Computed values

Ca₃WO₆ (C2/m) (uniaxial strain ∥ [100]: -3%) was studied in PBEsol, where its average ε∞ equals 4.455 and its orientationally averaged refractive index in the long-wavelength limit equals 2.111.
Al₂S₂Se (I4₁md) was studied in r2SCAN, where its average ε∞ equals 4.316, its orientationally averaged refractive index in the long-wavelength limit equals 2.078 and its refractive index difference ne − no equals -0.043.
MgAg2Te2 (P-3m1) was studied in PBEsol (remark: doubtful), where its average ε∞ equals 13.35 and its orientationally averaged refractive index in the long-wavelength limit equals 3.653.
Within r2SCAN, Sn3Pb5O12 (P1) (+1% biaxial strain in the (001) plane, other dimensions held) (remark: doubtful) is found to have an average ε∞ of 6.254 and an orientationally averaged refractive index in the long-wavelength limit of 2.501.
Ba2MgAl2O6 (R-3m) was studied in r2SCAN, where its average ε∞ equals 3.494, its orientationally averaged refractive index in the long-wavelength limit equals 1.869 and its refractive index difference ne − no equals 0.018.
GaVO₄ (Cmcm) was studied in PBEsol, where its average ε∞ equals 4.442 and its orientationally averaged refractive index in the long-wavelength limit equals 2.108.
SnZrSe₄ (I4̄) was studied in PBEsol (remark: doubtful), where its average ε∞ equals 8.497 and its orientationally averaged refractive index in the long-wavelength limit equals 2.915.
Within PBEsol, SrCaLaTaO₆ (Cm) is found to have an average ε∞ of 4.504 and an orientationally averaged refractive index in the long-wavelength limit of 2.122.
Within r2SCAN, Cd₂Zn₄S₂TeSe₃ (C2) is found to have an average ε∞ of 6.416 and an orientationally averaged refractive index in the long-wavelength limit of 2.533.
K2AuCuS2 (C2/m) was studied in r²SCAN+D4, where its average ε∞ equals 4.538 and its orientationally averaged refractive index in the long-wavelength limit equals 2.130.
Within PBEsol, SnZn₃Se₄ (R3m) (remark: doubtful) is found to have an average ε∞ of 9.049 and an orientationally averaged refractive index in the long-wavelength limit of 3.008.
MgZnSeS (Pna2₁) was studied in AK13, where its average ε∞ equals 4.182 and its orientationally averaged refractive index in the long-wavelength limit equals 2.045.
Within HLE16, Na₃GaI₄ (I4/mmm) is found to have an average ε∞ of 3.338, an orientationally averaged refractive index in the long-wavelength limit of 1.827 and a refractive index difference ne − no of -0.091.
Within PBEsol, K4ZnSb2 (R-3m) (-2% biaxial strain in the (10-10) plane) (remark: doubtful) is found to have an average ε∞ of 5.319 and an orientationally averaged refractive index in the long-wavelength limit of 2.306.
Ca₂H₃Cl (P3̄m1) was studied in PBEsol (remark: doubtful: it relaxed to a cell whose proportions differ from the given one's by over 8%), where its average ε∞ equals 4.980, its orientationally averaged refractive index in the long-wavelength limit equals 2.232 and its refractive index difference ne − no equals -0.225.
MgCdO₂ (R3m) (at 2 gigapascals) was studied in SOGGA (remark: doubtful), where its average ε∞ equals 5.029 and its orientationally averaged refractive index in the long-wavelength limit equals 2.243.